Compound  Method  Remark  Result
SnO:Na ([Na] = 10^17 cm⁻³, growth temperature 400 °C, anion share 1)  Ours   (r2SCAN)  -  decimal logarithm of the hole number density per cubic centimetre 19.35; chemical potential excess over saturation -0.387 eV
4H-SiC crystal grown at 2000 °C (anion share 1) with Al incorporated at 10^17.7 cm⁻³  VASP (PBEsol)  -  decimal logarithm of the hole number density per cubic centimetre 17.24; log10 of the compensating charge density in e/cm³ 14.17; log₁₀(solubility/cm⁻³) 20.53; chemical potential excess over saturation -1.76 eV
BP:Si ([Si] = 10^17.4 cm⁻³, growth temperature 1100 °C, anion share 0)  VASP (PBEsol)  -  decimal logarithm of the hole number density per cubic centimetre 17.30; acceptor ionization energy 0.0745 eV; log₁₀(solubility/cm⁻³) 19.67; chemical potential excess over saturation -0.787 eV
ZnTe, doped with 10^18 cm⁻³ P, grown at 1000 °C with anion share 0.22  Ours   (r2SCAN)  -  decimal logarithm of the hole number density per cubic centimetre 18.21; acceptor ionization energy 0.0447 eV; log₁₀(solubility/cm⁻³) 20.43; chemical potential excess over saturation -1.19 eV
WSe2, doped with 10^20.7 cm⁻³ Nb, grown at 1100 °C with anion share 0.65  VASP (PBEsol)  -  decimal logarithm of the hole number density per cubic centimetre 20.70; acceptor ionization energy 0.0789 eV; log₁₀(solubility/cm⁻³) 21.23; chemical potential excess over saturation -0.383 eV
ZnSe:N ([N] = 10^16.89 cm⁻³, growth temperature 1000 °C, anion share 0.31)  HSE (33% exact exchange) defect energies with mass action  -  decimal logarithm of the hole number density per cubic centimetre 16.73; log10 of the compensating charge density in e/cm³ 16.01
Mg-doped CuGaS₂ (10^15 cm⁻³) grown at 850 °C with an anion share of 1 and a Cu share of 1  VASP (PBEsol with hybrid band edges)  -  decimal logarithm of the hole number density per cubic centimetre 17.53; log10 of the compensating charge density in e/cm³ 19.27; chemical potential excess over saturation -1.21 eV
WS₂:Nb (12% WSe₂, [Nb] = 10^20.6 cm⁻³, growth temperature 1000 °C, anion share 0.75)  HSE06 defect energies with mass action  -  decimal logarithm of the hole number density per cubic centimetre 20.60; chemical potential excess over saturation -0.00330 eV
ZnTe:As ([As] = 10^16.75 cm⁻³, growth temperature 750 °C, anion share 0.35)  VASP (PBEsol with hybrid band edges)  -  decimal logarithm of the hole number density per cubic centimetre 16.75; acceptor ionization energy 0.0495 eV; log10 of the compensating charge density in e/cm³ 12.86; chemical potential excess over saturation -0.858 eV
MoS₂:Nb (50% WS₂, [Nb] = 10^18 cm⁻³, growth temperature 1100 °C, anion share 0.1)  VASP (PBEsol)  -  decimal logarithm of the hole number density per cubic centimetre 17.59; acceptor ionization energy 0.104 eV; log₁₀(solubility/cm⁻³) 20.51; chemical potential excess over saturation -1.11 eV
GaAs:Be ([Be] = 10^18.7 cm⁻³, growth temperature 900 °C, anion share 0)  VASP (PBEsol with hybrid band edges)  -  decimal logarithm of the hole number density per cubic centimetre 18.70; acceptor ionization energy 0.0202 eV; log10 of the compensating charge density in e/cm³ 14.78; chemical potential excess over saturation -0.378 eV
Ga-doped Ge with a doping level of 10^19.9 cm⁻³ and a growth temperature of 900 °C  HSE with exchange set by host (25% Si, 33% Ge)  -  decimal logarithm of the hole number density per cubic centimetre 19.90; acceptor ionization energy 0.00983 eV
SnSe:Na ([Na] = 10^16.3 cm⁻³, growth temperature 550 °C, anion share 1)  VASP (PBEsol with hybrid band edges)  -  decimal logarithm of the hole number density per cubic centimetre 19.20; log₁₀(solubility/cm⁻³) 20.16; chemical potential excess over saturation -0.808 eV
Si, doped with 10^20.25 cm⁻³ Al, grown at 1200 °C with 10^−1 bar of hydrogen, annealed at 300 °C  VASP (PBEsol)  -  decimal logarithm of the hole number density per cubic centimetre 20.25; chemical potential excess over saturation 0.204 eV
AlSb:Zn ([Zn] = 10^20.62 cm⁻³, growth temperature 700 °C, anion share 0.75)  HSE (33% exact exchange) defect energies in mass action  -  decimal logarithm of the hole number density per cubic centimetre 20.27; chemical potential excess over saturation 0.160 eV
4H polytype of SiC containing 10^19.95 Al dopant atoms/cm³ after growth at 1600 °C in a 10^−1 bar hydrogen ambient with anion share 1  VASP (PBEsol)  hydrogen from H2 or its compound with the anion, whichever gives it the lower chemical potential  decimal logarithm of the hole number density per cubic centimetre 19.32; log10 of the compensating charge density in e/cm³ 15.25; chemical potential excess over saturation -0.144 eV